Computed values

* tetragonal Al₃P₂As (I4̄m2, No. 119): LDA heat of formation -0.6 eV atom⁻¹